First-principles data

compound	space group	case	method	remark	result
monoclinic hafnia	P21/c	Hf-site Si (SiHf), charge 0, atom: O with 1 Si at 1.64 Å and 2 Hf at 2.07 to 2.17 Å, 1.6 Å from the defect	r²SCAN	-	Bader charge of O (ground state) -1.47 e; change in the Bader charge of O (from the perfect crystal) -0.18 e
β-gallium(III) oxide	C2/m	H interstitial defect adjacent to Ga-site Mg (H(i)–Mg(Ga)), charge 0, on the Ga site with 6 O at 1.94 to 2.07 Å, atom: O with 1 H at 0.98 Å, 2 Ga at 1.91 to 2.09 Å and 1 Mg at 2.19 Å, 1.0 Å from the defect	r²SCAN	-	Bader charge of O (ground state) -1.34 e; change in the Bader charge of O (from the perfect crystal) -0.04 e
α-quartz silicon dioxide	P3221	H interstitial defect (H(i)), charge +1, atom: O with 1 H at 1.00 Å and 2 Si at 1.75 to 1.76 Å, 1.0 Å from the defect	r²SCAN	-	Bader charge of O (ground state) -1.56 e; change in the Bader charge of O (from the perfect crystal) 0.06 e
Si(100)-(2×1), with one Cl on each dimer atom	-	O atom (in CH2O2; bonded to C, and to Si of the surface) of reacted HCOOH (inserted into a surface Si-Si bond), coverage 0.85 per nm²	r²SCAN on r²SCAN+rVV10 geometries	other products may be lower	Bader charge of O (ground state) -1.39 e; Bader charge of O (with the core hole, counting its charge) -0.82 e; adsorbate's gain of Bader electrons with the core hole (which overstates the charge transfer) 0.34